With HSE06, we obtain for a nearest-neighbor C_N–Mg_Al pair in AlN (charge state 0, S = 1, approximately Cs symmetry) (remark: the ground state is unsure) a sum of Al atomic spin populations of 0.15 electrons, a sum of C atomic spin populations of 1.31 electrons, a sum of Mg atomic spin populations of 0.06 electrons and a sum of N atomic spin populations of 0.48 electrons.